DFT results

Within r2SCAN, monoclinic Li5Ta3S10 (Cm) (non-spin-polarized) is found to have a formation energy of -1.25 eV per atom.